SiHCl3(ad) → SiHCl2(ad) + Cl(ad) on Ni/Si-terminated NiSi(111) precovered with CO at 8.6 × 10¹⁴ cm⁻², surface cell area 1.16 nm²; harmonic transition-state theory on optB88-vdW//rev-vdW-DF2 (remark: the same calculation in rev-vdW-DF2 missed its lab check on clean surfaces' barriers; the surface itself rearranges; the barrier may be too high, as the path starts above the reactants' lowest state; the layer rearranges into a higher form than its reference, and a lower one may exist; further bonds break past the saddle); log10 of the forward rate constant in s⁻¹ (200 °C) -12.9; log10 of the forward rate constant in s⁻¹ (300 °C) -8.4; log10 of the forward rate constant in s⁻¹ (400 °C) -5.3
TaN (space group P-62m), (0001) surface plane, ε-phase structure, 17.5 Å slab, relaxed in the 1×1 cell, a cut that shares one atomic plane's atoms between the two sides, with N outermost on one side and Ta and N on the other, on the side cut with Ta and N outermost, for the Ta atom 0.05 Å below the outermost atom; DFT-r2SCAN (remark: r2SCAN probably overstates the clean faces' magnetism); outward displacement from the bulk site -0.20 Å; lateral displacement from the bulk site 0.08 Å; Bader charge 1.17 e; shortest Ta-N distance 1.942 Å; atomic magnetic moment 0.01 μB
a-SnO2, reaction Sn-O + H2 → Sn-H + H-O of one molecule with one Sn-O bond, breaking one 1.93 Å bond picked so that both TS and product lie low in energy, where the target Sn has 5 bonds to O and the outgoing O has 2 to Sn meeting at 128°; rev-vdW-DF2 on r²SCAN+rVV10 geometries (remark: barely checked against measurements; a learned potential made the glass; probably about 0.2 eV too low, to judge by coupled cluster on molecules; the search is unsure in glasses with a metal; reducing the cations instead may be far more favourable; the attacked bond doesn't fully break); transition-state energy (relative to the free gas and the empty glass) 0.66 eV; activation barrier (from the molecule's lowest state beside the bond) 0.16 eV
ZnF2(101), reaction Zn* + F* + Al(CH3)3(g) → Zn(CH3)* + AlF(CH3)2(g) at a top Zn atom (originally bonded to 5 F), 1.32 nm² cell; HSE06-D3(BJ)//r²SCAN+rVV10 (remark: not checked against measurements); reaction energy of the ligand's uptake -0.13 eV
SnSSe-over-ZrS2 heterostructure (Se-Sn-S upward) with a top-layer displacement of 5/6 along the long cell diagonal relative to AbC CbA stacking, AbC AcB at 1/3, sites lettered bottom first, anions capitalized, common strained lattice; r²SCAN+rVV10 (remark: not checked against measurements); energy relative to AbC AcB stacking 46.99 meV per unit cell; interlayer spacing between the facing atomic planes 3.448 Å; electrostatic potential step (vacuum above minus below) -232.3 mV
reaction Ir(cod)(Cp)* + H* → Ir(cod)* + CpH* on Ir(211), cod: 1,5-cyclooctadiene; RPBE//rev-vdW-DF2 (remark: this method puts whole depositions too far uphill; an adsorbate's ring lies on the surface, and has nearly left its metal); reaction energy (each species adsorbed separately) -1.85 eV
amorphous GaZnO_x (Ga/Zn = 1/1), Ga atom (neighbours O at 1.79, 1.84, 1.87 and 1.89 Å; nearest metal Zn at 2.80 Å; 6.04 Å from the defect) at an O vacancy holding one H (charge 0; as H on metal; the missing O was bonded to 1 Ga and 3 Zn; nearest metals Zn at 1.7 Å, Zn at 2.0 Å, Ga at 2.2 Å, Zn at 2.7 Å and Zn at 3.0 Å); LAK on r²SCAN geometries (remark: a learned potential made the glass; it may ionize in a larger cell; this form is never the stable one in HSE06); net s spin on the atom (in its PAW sphere) 0.004 electrons; net p spin on the atom (in its PAW sphere) 0.002 electrons; net d spin on the atom (in its PAW sphere) 0.000 electrons
amorphous InGaO_x (In/Ga = 1/1), O atom (bonded to 4 In; 2.91 Å from the defect) at an O vacancy with one H 2.6 Å away (charge -1; as H on metal; the missing O was bonded to 2 In and 1 Ga; the metals nearest to the vacant site are Ga at 1.6 Å, In at 1.9 Å, In at 2.0 Å, Ga at 3.6 Å and In at 3.7 Å); DFT-r2SCAN (remark: such values missed their lab check; a learned potential made the glass; metals trap two of the electrons, and in HSE06 such forms are almost never as stable as charge +1); quadrupole coupling C_Q of ¹⁷O -3.74 MHz; field-gradient asymmetry η 0.55